Calculated properties

Formula; Space group; Case; Method; Remark; Result
gaseous CClI; -; name: chloroiodomethylene; ωB97M-V//ωB97X-D3(BJ); -; "C 2p share of the orbital emptied by vertical ionization 36 %; I 5p share of the orbital emptied by vertical ionization 29 %; C 2s share of the orbital emptied by vertical ionization 18 %; Cl 3p share of the orbital emptied by vertical ionization 15 %; root-mean-square radius of the orbital emptied by vertical ionization 1.8 Å"
Sb-doped m-Hf0.5Zr0.5O2 (P21/c), 6.25 cat% Sb, with 1.56% compensating O vacancies; -; stress-free, one quasi-random Hf15Zr15Sb2O63 cell; HSE06; not checked against measurements; "shortest edge of the pseudocubic cell 5.151 Å; middle edge of the pseudocubic cell 5.213 Å; longest edge of the pseudocubic cell 5.326 Å"
gas-phase dissociation Ta(NEt)H3 → TaH3 + NEt; -; -; ωB97M-V//ωB97X-D3(BJ); not checked against measurements; bond dissociation energy at 0 K 6.44 eV
acetic acid adsorbed on Ge(100)-(2×1), with one Cl on each dimer atom; -; coverage 0.78 per nm², intact; r²SCAN+rVV10; not checked against measurements; adsorption energy (negative if bound) -0.54 eV
Si2H6* + Br* → SiH3SiH2* + HBr* on the Si-terminated C49-TiSi2(021) surface (lattice parameters a < c < b); -; -; r²SCAN+rVV10//rev-vdW-DF2; "the same calculation in rev-vdW-DF2 missed its lab check; probably too high; only an estimate, as no saddle converged"; activation barrier from the separately adsorbed reactants 0.62 eV
amorphous In-Ga oxide (In:Ga = 3:1); -; "In atom (bonded to 5 O; 3.00 Å from the defect) at interstitial H (charge -1; as H on metal; nearest metals In at 1.8 Å, In at 2.0 Å, Ga at 2.8 Å, In at 3.0 Å and Ga at 3.7 Å)"; LAK on r²SCAN geometries; "such values missed their lab check, which had only other elements; a learned potential made the glass; usually not the lowest form at this charge"; quadrupole coupling C_Q of ¹¹⁵In 302 MHz
H substituting for N at the 180° domain wall on (10-10) in wurtzite AlN; -; the zigzag inversion boundary IDB*, charge +2, one defect per 93 Å² of wall, wall moving held flat; LDA on r²SCAN+rVV10 geometries; "not checked against measurements; uncorrected for its images' field, which can attract the wall"; "barrier for the wall to step through the defect (easier direction) 2.361 eV; barrier for the wall to step through the defect (harder direction) 3.110 eV; highest overall climb for the wall to pass the defect (easier direction) 3.539 eV; highest overall climb for the wall to pass the defect (harder direction) 3.607 eV"
cubic rhodium aluminide (RhAl); Pm-3m; B bound to the Al vacancy; r2SCAN; not checked against measurements; "log10 of the vacancies per host atom needed to trap half of the B (100 °C) -40.0; log10 of the vacancies per host atom needed to trap half of the B (400 °C) -22.7; log10 of the vacancies per host atom needed to trap half of the B (800 °C) -14.7"
SiMe3Cl adsorbed on bare wurtzite ZnO(10-10); -; coverage 0.75 per nm², intact; r²SCAN+rVV10; at best metastable, as a reacted form is lower in r2SCAN+rVV10; "deformation energy of the surface 0.11 eV; deformation energy of the adsorbate 0.07 eV; interaction energy of the deformed adsorbate and surface -1.14 eV; nonlocal dispersion term of the adsorption energy -0.37 eV"
clean (110) facet of W; -; "reaction C4H10N* → C4H9N + H* at a full inhibitor layer of butylamine (bound by BuNH2 → C4H10N* + ½ H2; 6.1 per nm²), 1.48 nm² cell"; r²SCAN+rVV10; -; "C-H distance at the transition state (a bond that the reaction breaks) 1.58 Å; N-W distance at the transition state (a bond that the reaction breaks, shorter of two) 2.13 Å; N-W distance at the transition state (a bond that the reaction breaks, longer of two) 2.19 Å; lower bound on the transition state's imaginary frequency 1124 cm-1; zero-point correction to the activation barrier -0.18 eV"
La–Si co-doped polar o-phase ZrO2 (Pca2_1) with La on 6.25% and Si on 3.12% of cation sites, compensated by vacancies on 1.56% of O sites; -; stress-free, one quasi-random Zr29La2SiO63 cell, uniform polarization reversal through the tetragonal structure; LDA; "the same calculation in r2SCAN+rVV10 missed its lab check; probably an upper bound; real films switch at far lower fields"; "intrinsic coercive field from the path's steepest slope (forward) 12.6 MV/cm; intrinsic coercive field from the path's steepest slope (backward) 10.1 MV/cm"
Si-H cleavage reaction between the F⁻ anion and silicon in aqueous media (cluster model: SiH2(SiH3)-H); -; 3 further explicit waters, etchant at 1 mol/L, associative path; ωB97M-V/C-PCM//B3LYP-D4; this method missed its lab check; "Gibbs energy barrier at 25 °C (largest rise from the reactants or any minimum reached first) 108.6 kJ/mol; log10 of the Eyring rate per bond in s⁻¹ (25 °C, 1 mol/L of etchant) -6.2"
a single Ru adatom at an A step (with a square microfacet), with Cu in every third site of its edge, of Ru(0001); -; -; r²SCAN+rVV10; "this method missed its lab check on metal adatoms; the slab's magnetism may be an artefact; the added element's arrangement is assumed"; adsorption energy at the step's foot, from the free atom (negative if bound) -6.333 eV
B* on Si-terminated PtSi(011) (lattice axes b < a < c); -; -; rev-vdW-DF2; -; "net Bader charge on the adsorbate -1.01 e; work function change on adsorption (one adsorbate per 1.58 nm²) -0.01 eV; highest harmonic wavenumber of the adsorbate 785 cm-1"
substitutional N on the O site in the Ti3AlC(001)/m-HfO2(001)/Ti3AlC(001) metal–insulator–metal stack; -; 1.7 Å from the electrode's outer plane at interface 1, at a site bonded to 2 Hf + 1 Ti, 7.5×10¹³ per cm²; HSE06; "one site in one model; the defect moves or rebonds away from this site; run without spin; not checked against measurements"; formation energy at the electrode's Fermi level (against N2 molecules and O2 molecules) 2.47 eV
MoSi2; I4/mmm; off-center S on Mo's site; r2SCAN; not checked against measurements; "formation energy relative to that of S's most stable site (extreme Mo-rich limit, where a native defect costs no energy) 7.72 eV; formation energy relative to that of S's most stable site (extreme Si-rich limit, where a native defect costs no energy) 0.00 eV; formation energy relative to that of S's most stable site (chemical potentials midway between their two extremes) 3.30 eV"